{"formula": "diffusion of the pair of substitutional Mn and a vacancy on Al sites in bulk CsCl-type RhAl", "xc": "RPBE", "remark": "not checked against measurements", "barrier to migration [eV]": 2.48}
{"formula": "amorphous InGaZnO4 with 6.9 OH per nm²", "case": "band of the symmetric Zr-O stretch of OH bonded to In and Zr (one mode per cell) at the reacting site after the step O-ZrCl3* + H2O → O-ZrCl2(OH)* + HCl (earlier: ZrCl4 binds at O-H and loses Cl as HCl), 1.2 nm² cell", "xc": "PBEsol", "remark": "not checked against measurements; one small patch, and a learned potential made the glass; other bonds also changed, which the equation doesn't show; the product may have lower forms; less sure, as it couples to atoms that were held", "IR intensity per cell with the field normal to the surface [km/mol]": 2.1}
{"formula": "monoclinic hafnium oxide", "sg": "P2_1/c, monoclinic", "case": "magnesium-carbon pair (Mg_Hf–C_O), charge -1, spin 1/2, on the O site with 3 Hf at a mean 2.08 Å, about C1 symmetry, nucleus: O with 4 Hf at 2.15 to 2.22 Å, 2.65 Å from the atom with the most spin", "xc": "HSE06", "remark": "this charge is never the stable one; the sign means little, as η is near 1", "¹⁷O quadrupolar coupling constant C_Q [MHz]": 0.94, "quadrupolar asymmetry parameter η_Q": 0.98}
{"formula": "the aqueous cleavage of the Si-O bond of Si(OH)2-O in the ring Si(OH)2O(SiH2O) (a cluster model of strained SiO2) by HF with HCl", "case": "3 further explicit waters, etchant at 1 mol/L, its parts already together, associative path", "xc": "r2SCAN-D4/SMD//B3LYP-D4", "remark": "this method missed its lab check; a structure keeps a stray imaginary mode", "G(adduct intermediate) − G(separated reactants) at 25 °C [kJ mol⁻¹]": -24.5}
{"formula": "gaseous TaCl5(py)", "case": "name: pentachloro(pyridine)tantalum", "xc": "binary-encounter-Bethe (BEB) theory on G0W0 levels//ωB97X-D3(BJ)", "remark": "not checked against measurements", "⟨σ_ion v⟩ for Maxwellian electrons at kT_e = 2 eV [m³/s]": 7.6e-16, "⟨σ_ion v⟩ for Maxwellian electrons at kT_e = 3 eV [m³/s]": 6.9e-15, "⟨σ_ion v⟩ for Maxwellian electrons at kT_e = 5 eV [m³/s]": 4.8e-14, "⟨σ_ion v⟩ for Maxwellian electrons at kT_e = 10 eV [m³/s]": 2.5e-13}
{"formula": "reaction Pt(CH3)3(Cp)* → Pt(CH2)(CH3)2(Cp)* + H* on Si-terminated PtSi(011) (axes b < a < c) precovered with 2.5 H per nm²", "case": "slab area 1.58 × 10⁻¹⁴ cm² per cell", "xc": "harmonic transition-state theory on r2SCAN+rVV10//rev-vdW-DF2", "remark": "the same calculation in rev-vdW-DF2 missed its lab check on clean surfaces' barriers; any barrier to entering the layer is left out; may be too fast, as any rise to the separated fragments isn't counted", "log10 of the reactive sticking coefficient at 300 °C, neglecting site blocking by the layer": -5.8}
{"formula": "isolated Pd adatom at the B-type step (triangular microfacet) on Au(111)", "xc": "transition-state theory on RPBE with r2SCAN+rVV10's prefactor", "remark": "the same calculation in r2SCAN+rVV10 missed its lab check on barriers; the prefactor is assumed, and may be tenfold off", "step-down rate per path via exchange with a step-edge atom at 25 °C [s⁻¹]": 8.6e+07, "step-down rate per path via exchange with a step-edge atom at 100 °C [s⁻¹]": 6.6e+08, "step-down rate per path via exchange with a step-edge atom at 250 °C [s⁻¹]": 6.9e+09, "step-down rate per path via exchange with a step-edge atom at 400 °C [s⁻¹]": 2.5e+10}
{"formula": "vanadium aluminum carbide (V2AlC)", "sg": "P6_3/mmc, hexagonal", "case": "MAX phase, relaxed shear along [1-100] on (0001)", "xc": "r2SCAN", "true shear stress τ at γ = 13.1% [GPa]": 14.3, "true shear stress τ at γ = 14% [GPa]": 13.2}
{"formula": "4H-SiC", "sg": "P63mc", "case": "Ti on Si's site next to interstitial H, 4H polytype, charge +1, on the Si site with 4 C at 1.88 to 1.89 Å, atom: Si with 4 C at 1.84 to 1.98 Å and 1 Ti at 2.57 Å, 2.6 Å from the defect", "xc": "PBEsol ΔSCF on r2SCAN geometries", "remark": "such values missed their lab check; the frozen core may make Si's shifts 10 to 20% too large", "Si 2p XPS chemical shift vs. the equivalent site in the defect-free crystal [eV]": 0.59, "Si 2p core-level shift with respect to the site-averaged pristine bulk value [eV]": 0.61}
{"formula": "gaseous Al(CH3CH(CH3)O)(CH3)Br", "xc": "ωB97X-D3(BJ)", "dipole moment [D]": 1.18}
{"formula": "bare Pt(111) substrate", "case": "ordered monolayer of the phosphonic acid C12H27O3P (R-PO(OH)2 → RPO3* + H2, R = dodecyl), areal density 3.75 nm⁻², 1-molecule supercell", "xc": "r2SCAN+rVV10 on rev-vdW-DF2 geometries", "remark": "not checked against measurements", "ΔE_rxn per molecule (vs uncoated surface + gas, negative if favourable) [eV]": -0.93, "work function Φ of the uncoated substrate [eV]": 5.84}
{"formula": "clean TiN(100) surface", "case": "C atom (in C2H5; bonded to 3 H and C; one of 2 alike) of the adsorbed product of the step ZnEt* → Zn* + Et* (earlier: ZnEt2 dissociates at its bond to Et), adsorbed at a surface density of 0.86 × 10¹⁴ per cm²", "xc": "RPBE ΔSCF on r2SCAN+rVV10 geometries", "remark": "its lab check passed, but had no case like this; the product may have lower forms", "C 1s core-level binding energy relative to E_F (calibrated against one experimental peak) [eV]": 284.99}